First-principles data

orthorhombic MnFeGe2 (manganese iron germanide) in Cmmm by r²SCAN (remark: doubtful: it includes the strain energy of another functional's geometry) -> energy relative to the P4/mmm order with 67% unlike pairs -1.837 meV/atom